Computed values

Crystal  System  Method  Remark  Result
AlCl₃ on Al-terminated Al₃Ta(110)  -  RPBE//rev-vdW-DF2  the same calculation in rev-vdW-DF2 missed its lab check  adsorption energy ΔE$_{ads}$ (exothermic negative) -1.45 eV; ΔE$_f$ (vs. Al(s), HCl(g), H$_2$(g)) -4.34 eV
HF adsorbed on chlorinated α-Al2O3(0001), with 5.1 terminal Cl and 5.1 bridging OH per nm²  coverage 0.73 per nm², intact  ωB97M-V//r2SCAN+rVV10  not checked against measurements  adsorbate binding energy E$_b$ (more negative = stronger binding) -0.45 eV
Ir(acac)(CO)2 adsorbed on Si-terminated IrSi(011) (axes b < a < c) precovered with 6.4 Cl per nm²  1.57 nm² cell, acac: acetylacetonate  RPBE//rev-vdW-DF2  the same calculation in rev-vdW-DF2 missed its lab check on clean surfaces; the surface itself rearranges; the layer rearranges into a higher form than its reference, and a lower one may exist  adsorption energy ΔE$_{ads}$ (exothermic negative) 1.80 eV; ΔE$_{ads}$ relative to the clean surface (positive = weaker adsorption) 2.47 eV
MeOH adsorbed on fluorinated β-Ga2O3(010), with 2.9 terminal F and 8.7 bridging F per nm²  not dissociated, surface concentration 0.73E14 cm-2  ωB97M-V//r2SCAN+rVV10  not checked against measurements; the surface is metastable, as it has a lower form  adsorbate binding energy E$_b$ (more negative = stronger binding) -1.77 eV
pyridine adsorbed on fluorinated monoclinic HfO2(-111), with 18.3 F per nm²  not dissociated, surface concentration 0.76E14 cm-2  ωB97M-V//r2SCAN+rVV10  not checked against measurements; the surface is metastable, as it has a lower form; a bond of the surface opens  adsorbate binding energy E$_b$ (more negative = stronger binding) -1.45 eV
adsorbed SiClF$_3$ on the Mo–Si-terminated t-MoSi$_2$(110) surface (t = tetragonal)  -  RPBE//rev-vdW-DF2  the same calculation in rev-vdW-DF2 missed its lab check  adsorption energy ΔE$_{ads}$ (exothermic negative) 0.18 eV; formation energy ΔE$_f$ with respect to gaseous HF, SiH$_4$, HCl and H$_2$ -3.98 eV
BCl3 adsorbed on bare TiN(100)  coverage 0.86 per nm², intact  rev-vdW-DF2  the same calculation in r2SCAN+rVV10 missed its lab check  adsorbate binding energy E$_b$ (more negative = stronger binding) -2.14 eV
HfCl$_4$ on the GaN(0001) surface with 3/4 ML OH and 1/4 ML H$_2$O on the top Ga atoms  not dissociated, surface concentration 0.95E14 cm-2  ωB97M-V//r2SCAN+rVV10  not checked against measurements; the slab has an unscreened polarization field; the surface is metastable, as it has a lower form; a bond of the surface opens  adsorbate binding energy E$_b$ (more negative = stronger binding) -2.40 eV
InMe3 adsorbed on bare anatase TiO2(101)  not dissociated, surface concentration 0.86E14 cm-2  rev-vdW-DF2//r2SCAN+rVV10  not checked against measurements  adsorbate binding energy E$_b$ (more negative = stronger binding) -0.89 eV
SF6 adsorbed on β-Si3N4(0001) with 6.0 F and 6.0 NH per nm²  coverage 0.67 per nm², intact  rev-vdW-DF2//r2SCAN+rVV10  not checked against measurements  adsorbate binding energy E$_b$ (more negative = stronger binding) -0.21 eV
SiH$_4$ adsorbate on dimerized Si$_{0.5}$Ge$_{0.5}$(100), 2×1 reconstruction, every dimer atom carrying exactly one H  not dissociated, surface concentration 0.82E14 cm-2  ωB97M-V//r2SCAN+rVV10  not checked against measurements; one random arrangement of the alloy  adsorbate binding energy E$_b$ (more negative = stronger binding) -0.28 eV
GeH$_2$ on the bare copper (111) surface  not dissociated, surface concentration 1.14E14 cm-2  RPBE  the same calculation in r2SCAN+rVV10 missed its lab check; at best metastable, as a reacted form is lower in r2SCAN+rVV10  adsorbate binding energy E$_b$ (more negative = stronger binding) -1.78 eV
NH$_3$ adsorption on isolated single-layer h-BN without a substrate  not dissociated, surface concentration 0.74E14 cm-2  r2SCAN+rVV10  not checked against measurements  adsorbate binding energy E$_b$ (more negative = stronger binding) -0.15 eV
Mo(C$_6$H$_6$)$_2$ adsorbed on the Mo(110) surface precovered with 1.1 × 10^14 C$_6$H$_6$/cm²  1.75 nm² surface supercell  r2SCAN+rVV10//rev-vdW-DF2  the same calculation in rev-vdW-DF2 missed its lab check on clean surfaces  adsorption energy ΔE$_{ads}$ (exothermic negative) -1.97 eV; ΔE$_{ads}$ relative to the clean surface (positive = weaker adsorption) 0.31 eV
Ru(acac)2(CO)2 adsorbed on Ru/Si-terminated CsCl-type RuSi(110)  acac: acetylacetonate  r2SCAN+rVV10//rev-vdW-DF2  the same calculation in rev-vdW-DF2 missed its lab check  adsorption energy ΔE$_{ads}$ (exothermic negative) -1.19 eV; E$_{form}$ using solid Ru and CH$_4$, H$_2$O and H$_2$ gases as references 15.00 eV
benzene adsorbed on bare Ir(111)  not dissociated, surface concentration 0.98E14 cm-2  vdW-DF2  the same calculation in r2SCAN+rVV10 missed its lab check  adsorbate binding energy E$_b$ (more negative = stronger binding) -0.26 eV
hexafluoroacetylacetone (enol) adsorbed on α-cristobalite SiO2(101) with 2.4 OSiMe3 and 2.4 OH per nm²  not dissociated, surface concentration 0.61E14 cm-2  r2SCAN+rVV10  not checked against measurements; distant slab atoms move, so it may depend on the cell's size; one of several forms of this termination; at best metastable, as a reacted form is lower in r2SCAN+rVV10  adsorbate binding energy E$_b$ (more negative = stronger binding) -0.68 eV
adsorbed CH$_3$ on NiAl(110) (mixed Al/Ni termination, Cl precoverage 7.5 nm⁻²)  0.94 nm² surface supercell  RPBE//rev-vdW-DF2  the same calculation in rev-vdW-DF2 missed its lab check on clean surfaces  adsorption energy ΔE$_{ads}$ (exothermic negative) -1.19 eV; ΔE$_{ads}$ relative to the clean surface (positive = weaker adsorption) -0.07 eV
adsorbed CH$_3$Cl on Si-terminated tetragonal WSi$_2$(112)  -  rev-vdW-DF2  this method missed its lab check  adsorption energy ΔE$_{ads}$ (exothermic negative) -0.36 eV; formation energy w.r.t. CH$_4$(g) + HCl(g) + H$_2$(g) 0.48 eV
SiH2(NHtBu)2 adsorbed on Si(111), with one H on each top Si atom  coverage 0.65 per nm², intact  RPBE-D3//r2SCAN+rVV10  not checked against measurements  adsorbate binding energy E$_b$ (more negative = stronger binding) -0.43 eV
Ni(dmap)2 adsorbed on Ni-terminated δ-Ni2Si(100) (axes b < a < c)  dmap: 1-dimethylamino-2-propoxide  rev-vdW-DF2  this method missed its lab check  adsorption energy ΔE$_{ads}$ (exothermic negative) -2.64 eV; formation energy w.r.t. Ni(s) + CH$_4$(g) + H$_2$O(g) + NH$_3$(g) + H$_2$(g) 7.17 eV
CH$_3$CCH adsorbed at the Si-terminated (011) face of MnP-structured RhSi, with axes b < a < c  -  RPBE//rev-vdW-DF2  the same calculation in rev-vdW-DF2 missed its lab check  adsorption energy ΔE$_{ads}$ (exothermic negative) -1.30 eV; formation energy with CH$_4$(g) and H$_2$(g) as reference states 3.67 eV
RuOF adsorbed on Ru(0001) precovered with 13.8 Zn per nm²  1.02 nm² cell  rev-vdW-DF2  this method missed its lab check on clean surfaces  adsorption energy ΔE$_{ads}$ (exothermic negative) -5.69 eV; ΔE$_{ads}$ relative to the clean surface (positive = weaker adsorption) -0.72 eV
atomic N adsorbed on a free sheet of graphene  surface coverage 0.77 /nm²  r2SCAN+rVV10  not checked against measurements  adsorbate binding energy E$_b$ (more negative = stronger binding) -0.41 eV; adsorption energy with respect to 1/2 N$_2$(g) 4.38 eV
CO adsorbate on a clean wurtzite ZnO(10$\bar{1}$0) slab  not dissociated, surface concentration 0.75E14 cm-2  rev-vdW-DF2//r2SCAN+rVV10  -  adsorbate binding energy E$_b$ (more negative = stronger binding) -0.57 eV
atomic H adsorbed on bare rutile GeO2(110)  coverage 0.93 per nm²  RPBE-D3//r2SCAN+rVV10  not checked against measurements; a self-trapped state could be lower; the gap nearly closes, so it's sensitive to the cell and method; depends on the slab's thickness  adsorbate binding energy E$_b$ (more negative = stronger binding) -2.70 eV; adsorption energy with respect to 1/2 H$_2$(g) -0.42 eV
tBuNH2 adsorbed on hydroxylated monoclinic ZrO2(-111), with 4.5 bridging OH per nm²  coverage 0.75 per nm², intact  ωB97M-V//r2SCAN+rVV10  not checked against measurements  adsorbate binding energy E$_b$ (more negative = stronger binding) -1.52 eV
CO$_2$ adspecies on the Si-terminated (011) surface of PtSi (cell axes b < a < c)  -  r2SCAN+rVV10//rev-vdW-DF2  the same calculation in rev-vdW-DF2 missed its lab check  adsorption energy ΔE$_{ads}$ (exothermic negative) -0.70 eV; formation energy w.r.t. H$_2$O(g) + CH$_4$(g) + H$_2$(g) 1.62 eV
(CH₃)₂NNH₂ adsorbed on the Mo/N-terminated (001) surface of β-Mo₂N  -  rev-vdW-DF2  this method missed its lab check  adsorption energy ΔE$_{ads}$ (exothermic negative) -1.85 eV; formation energy w.r.t. CH$_4$(g) + NH$_3$(g) + H$_2$(g) 1.54 eV
OH on the AlN(0001) surface with 3/4 ML NH$_2$ and 1/4 ML NH$_3$ on the top Al atoms  not dissociated, surface concentration 1.00E14 cm-2  ωB97M-V//r2SCAN+rVV10  not checked against measurements; the slab has an unscreened polarization field  adsorbate binding energy E$_b$ (more negative = stronger binding) -0.46 eV
ZrCl$_4$ adsorbate on a clean CoSi$_2$(111) substrate ending in a Si/Co/Si trilayer  not dissociated, surface concentration 0.91E14 cm-2  r2SCAN+rVV10  not checked against measurements; at best metastable, as a reacted form is lower in r2SCAN+rVV10  adsorbate binding energy E$_b$ (more negative = stronger binding) -1.25 eV
CH$_4$ adsorbate on 4H-SiC(0001) with a complete Si–H termination layer  not dissociated, surface concentration 1.02E14 cm-2  rev-vdW-DF2//r2SCAN+rVV10  not checked against measurements  adsorbate binding energy E$_b$ (more negative = stronger binding) -0.09 eV